First-principles data

* Ta3AlC2 (space group P63/mmc), Hf substituting for Ta (3-fold site), 16.7% Hf: MS2 density of states within about 0.4 eV of the Fermi energy 0.290 states/eV per atom